Simulation summary

At the DFT-LDA level, tetragonal Ti-Pd-In compound Ti$_2$Pd$_2$In(100) surface [No. 127] (11.0 Å slab) (remark: doubtful: it includes the strain energy of another functional's geometry) shows a surface energy γ of 2.19 J/m².
At the HSEsol level, tetragonal Ti-Ru-Al compound Ti$_5$Ru$_4$Al(110) surface [No. 123] (8.7 Å slab) (remark: doubtful: it includes the strain energy of another functional's geometry) shows a surface energy γ of 2.73 J/m².
At the r2SCAN+rVV10 level, the (10-10) surface of ZrNi3Ge2 [P63/mmc] (6.8 Å film) (remark: doubtful: it includes the strain energy of another functional's geometry) shows a surface energy γ of 2.25 J/m².
At the GGA-PBEsol level, orthorhombic Sc-Pt-Pd-Ga compound Sc$_2$PtPdGa$_4$(010) surface [No. 38] (6.3 Å slab) shows a surface energy γ of 1.68 J/m².
According to PET-MAD-S 1.6 (machine-learned potential), tetragonal Ba-Ag-Sn compound BaAg$_3$Sn(100) surface [No. 107] (7.4 Å slab) has a surface energy γ of 0.70 J/m².
At the PET-OMat-S (machine-learned potential) level, the (100) facet of orthorhombic manganese aluminum boride (Mn$_3$Al$_2$B$_2$) [No. 65] (4.3 Å slab) shows a surface energy γ of 2.60 J/m².
At the MACE-MPA-0 (machine-learned potential) level, orthorhombic HfPTe(100) surface [No. 71] (10.8 Å slab) shows a surface energy γ of 0.91 J/m².
According to HSEsol, the (11$\bar{2}$0) facet of hexagonal vanadium indium gallium carbide (V$_4$InGaC$_2$) [No. 187] (7.4 Å slab) (remark: doubtful: it includes the strain energy of another functional's geometry) has a surface energy γ of 2.74 J/m².
At the GGA-PBEsol level, the (110) surface of Mg3HfPd4 [P4/mmm] (4.6 Å film) shows a surface energy γ of 1.31 J/m².
According to TM, the (100) surface of RuN2 [Pnnm] (6.1 Å film) (remark: doubtful: it includes the strain energy of another functional's geometry) has a surface energy γ of 2.86 J/m².
At the vdW-DF3-opt2 level, the (11-20) surface of Au2CuSn3 [P6322] (11.1 Å film) (remark: doubtful: it includes the strain energy of another functional's geometry) shows a surface energy γ of 0.82 J/m².
At the MACE-MPA-0 (machine-learned potential) level, the (010) surface of Au4InSn2 [Pbam] (10.4 Å film) shows a surface energy γ of 0.47 J/m².